Simulation summary

Crystal	Space group	System	Theory	Remark	Result
V2WMoSe8	P-6m2	-	DFT (PBE)	-	magnetization M 0.15 μB/atom
NbTi3Si8	Pmm2	uniaxial strain ∥ [100]: +2%, transverse dimensions constant	DFT (PBE)	doubtful: the average over energy may be far from the value at the Fermi level itself, and can even change the other way	density of electronic states g(E) within roughly 0.4 eV on either side of the Fermi level 0.345 states/eV per atom